Compound, Symmetry, experiment, Theory, Result
V3BC2, "Cmcm, no. 63", -, r2SCAN meta-GGA, ρ 5.76 g/cm³; ΔE vs. competing phases 45 meV/atom; cohesive energy 6.57 eV atom⁻¹; Fermi-level density of states 0.46 per eV per atom
PtGaGe, Pnma, -, DFT (PBEsol), ρ 10.61 g/cm³; Fermi-level density of states 0.35 per eV per atom
NaTi2N3, "P-3m1, no. 164", -, DFT (PBEsol), ρ 4.26 g/cm³
SrCa2I6, "P312, no. 149", -, r2SCAN+rVV10, ρ 4.08 g/cm³; ΔE vs. competing phases 44 meV/atom; cohesive energy 3.51 eV atom⁻¹
ThOS, "P4/nmm, no. 129", "density 8.78 g/cm³ (PbFCl type, X-ray density)", r2SCAN meta-GGA, ρ 8.68 g/cm³; ΔE vs. competing phases -109 meV/atom
Li2Zn3Al, "P63/mmc, no. 194", -, r2SCAN meta-GGA, ρ 4.15 g/cm³; ΔE vs. competing phases 12 meV/atom; cohesive energy 2.04 eV atom⁻¹; Fermi-level density of states 0.30 per eV per atom
PbInBSe4, "I-4, no. 82", -, r2SCAN+rVV10, ρ 6.32 g/cm³; cohesive energy 3.73 eV atom⁻¹
NiAs-type PtBi, -, -, r2SCAN+rVV10, ρ 14.79 g/cm³; ΔE vs. competing phases -55 meV/atom; cohesive energy 4.60 eV atom⁻¹; Fermi-level density of states 0.44 per eV per atom
PdBrCl, "P21, no. 4", -, rev-vdW-DF2, ρ 5.12 g/cm³; ΔE vs. competing phases 10 meV/atom
RhAsS, "P213, no. 198", "RhAsS (pyrite-type derivative): density 7.22 g/cm³ (298 K, X-ray density)", r2SCAN meta-GGA, ρ 7.12 g/cm³; ΔE vs. competing phases 7 meV/atom; cohesive energy 4.49 eV atom⁻¹
Ni2RhCdN, "P4/mmm, no. 123", -, r2SCAN meta-GGA, ρ 9.59 g/cm³; ΔE vs. competing phases 36 meV/atom; cohesive energy 4.17 eV atom⁻¹; Fermi-level density of states 0.76 per eV per atom
PbHfF6, "Fm-3m, no. 225", -, r2SCAN meta-GGA, ρ 4.68 g/cm³; ΔE vs. competing phases 61 meV/atom; cohesive energy 5.29 eV atom⁻¹